Sn2ZnNa6 [C2/m, monoclinic], biaxially strained by -2.4% in the (010) plane | r²SCAN | energy relative to the unstrained cell 4.798 meV/atom | mean in-plane stress, positive in tension -1.115 GPa
nickel monoaluminide [R-3m, rhombohedral], biaxially strained by +4.5% in the (0001) plane | SevenNet-l3i5 (machine-learned potential) | energy relative to the unstrained cell 32.54 meV/atom | mean in-plane stress, positive in tension 7.885 GPa
beta-cristobalite silica [I-42d, tetragonal], biaxially strained by -0.5% in the (001) plane | PBE | energy relative to the unstrained cell 0.251 meV/atom | mean in-plane stress, positive in tension -0.221 GPa
Ag2In4Sn [I4mm], +1.6% biaxial strain in the (100) plane | SevenNet-0 (machine-learned potential) | energy relative to the unstrained cell 0.322 meV/atom | mean in-plane stress, positive in tension 0.156 GPa
CoAu2Ag [C2/m], +1.6% uniaxial strain along [100] | EAM (force field) | energy relative to the unstrained cell 1.515 meV/atom | uniaxial stress, positive in tension 1.909 GPa
ordered Si0.5Ge2.5N4 [Pm, monoclinic], biaxially strained by +1.5% in the (010) plane | PBEsol | energy relative to the unstrained cell 6.632 meV/atom | mean in-plane stress, positive in tension 6.239 GPa
Ga3N2P [P3m1, trigonal], biaxially strained by -1% in the (0001) plane | PET-OMAD-S (machine-learned potential) | energy relative to the unstrained cell 2.175 meV/atom | mean in-plane stress, positive in tension -2.517 GPa
ordered Cd0.25Zn0.75S [P3m1, trigonal], biaxially strained by +0.75% in the (10-10) plane | r2SCAN+D4 | energy relative to the unstrained cell 0.938 meV/atom | mean in-plane stress, positive in tension 0.957 GPa
cubic perovskite barium stannate, uniaxial strain ∥ [110]: -1.5% | PBEsol | energy relative to the unstrained cell 2.521 meV/atom | uniaxial stress, positive in tension -3.743 GPa
nitratine (NaNO3) [R-3c], +2.4% biaxial strain in the (0001) plane | PBEsol | energy relative to the unstrained cell 2.267 meV/atom | mean in-plane stress, positive in tension 1.447 GPa
In3Al2As2Sb3 [R3m], -1% biaxial strain in the (0001) plane | PBE | energy relative to the unstrained cell 1.922 meV/atom | mean in-plane stress, positive in tension -0.991 GPa
Ba2SnTiO6 [Amm2], +1.5% uniaxial strain along [001], other dimensions held | r²SCAN | energy relative to the unstrained cell 2.166 meV/atom | uniaxial stress, positive in tension 3.342 GPa
Ti4FeMnO8 [F-43m, cubic], biaxially strained by +2% in the (001) plane | SevenNet-0 (machine-learned potential) | energy relative to the unstrained cell 2.899 meV/atom | mean in-plane stress, positive in tension 2.166 GPa
Ni4Pt2FeCo [Pmmm, orthorhombic], biaxially strained by +1.6% in the (001) plane | MACE-MPA-0 (machine-learned potential) | energy relative to the unstrained cell 5.186 meV/atom | mean in-plane stress, positive in tension 4.043 GPa
MoHfLi2O6 [C2, monoclinic], biaxially strained by -2.4% in the (010) plane | PBE | energy relative to the unstrained cell 6.261 meV/atom | mean in-plane stress, positive in tension -3.159 GPa
zinc-blende CdTe [F-43m], +3% shear strain between [110] and [001] | PBEsol | energy relative to the unstrained cell 1.887 meV/atom | shear stress 0.595 GPa
hexagonal zinc metatitanate, +2.4% strain along the [11-20] axis, no transverse cell relaxation | PET-MAD-S 1.6 (machine-learned potential) | energy relative to the unstrained cell 5.905 meV/atom | uniaxial stress, positive in tension 7.500 GPa
ordered Hf0.25Zr0.75O2 [P-4m2, tetragonal], biaxially strained by +1.6% in the (001) plane | PET-OMAD-S (machine-learned potential) | energy relative to the unstrained cell 9.438 meV/atom | mean in-plane stress, positive in tension 8.387 GPa
TiGeO4 [Pmmm, orthorhombic], uniaxial strain ∥ [100]: +2% | rigid-ion Morse (force field) | energy relative to the unstrained cell 4.849 meV/atom | uniaxial stress, positive in tension 7.705 GPa
Ga5InP6 [Cm, monoclinic], +1.2% [100]/[001] shear strain | MACE-MPA-0+D3(BJ) (machine-learned potential) | energy relative to the unstrained cell 0.335 meV/atom | shear stress 0.418 GPa
GeSi2O6 [C222, orthorhombic], +1.6% biaxial strain in (010), no Poisson relaxation | rigid-ion Morse (force field) | energy relative to the unstrained cell 6.776 meV/atom | mean in-plane stress, positive in tension 4.430 GPa
FeCoB [Ima2], -0.75% biaxial strain in the (001) plane | MACE-MPA-0 (machine-learned potential) | energy relative to the unstrained cell 1.524 meV/atom | mean in-plane stress, positive in tension -3.748 GPa
rutile tin dioxide [P42/mnm, tetragonal], uniaxial strain ∥ [100]: -1.5% | PBE | energy relative to the unstrained cell 0.749 meV/atom | uniaxial stress, positive in tension -1.356 GPa
AlBN2 [P-4m2], +2% biaxial strain in the (100) plane | PET-OMAD-S+D3(BJ) (machine-learned potential) | energy relative to the unstrained cell 12.93 meV/atom | mean in-plane stress, positive in tension 12.55 GPa
IrMoGe2 [P21, monoclinic], biaxially strained by -1.6% in the (001) plane | MACE-MPA-0 (machine-learned potential) | energy relative to the unstrained cell 4.521 meV/atom | mean in-plane stress, positive in tension -3.012 GPa
MoWS2Se2 [P-6m2, hexagonal], -3.6% biaxial strain in (0001), no Poisson relaxation | GFN1-xTB (tight binding) (remark: doubtful: it relaxed to a cell whose proportions differ from the given one's by over 8%) | energy relative to the unstrained cell 30.87 meV/atom | mean in-plane stress, positive in tension -8.146 GPa
ordered In0.5Al0.5N [P3m1, trigonal], biaxially strained by -2% in the (0001) plane | PBE | energy relative to the unstrained cell 10.14 meV/atom | mean in-plane stress, positive in tension -6.229 GPa
BaGaGeH [P3m1], +4.5% biaxial strain in the (11-20) plane, other dimensions held | PBE | energy relative to the unstrained cell 24.48 meV/atom | mean in-plane stress, positive in tension 3.678 GPa
In4Te2SeS, atomically thin sheet, ε = +1.5% along the shortest lattice translation, zero transverse strain | MACE-MPA-0 (machine-learned potential) | energy relative to the unstrained cell 1.045 meV/atom | uniaxial stress, positive in tension 0.580 N/m
ordered Hg0.375Zn0.625Se [Pm, monoclinic], biaxially strained by +2% in the (001) plane | LDA | energy relative to the unstrained cell 6.436 meV/atom | mean in-plane stress, positive in tension 2.110 GPa
In4Ga2P3As3 [Cm], -1.5% biaxial strain in the (001) plane | PET-MAD-S 1.6 (machine-learned potential) | energy relative to the unstrained cell 4.649 meV/atom | mean in-plane stress, positive in tension -2.016 GPa
magnesium titanate [C2/m, monoclinic], biaxially strained by +3% in the (001) plane | MACE-MPA-0+D3(BJ) (machine-learned potential) | energy relative to the unstrained cell 14.81 meV/atom | mean in-plane stress, positive in tension 6.827 GPa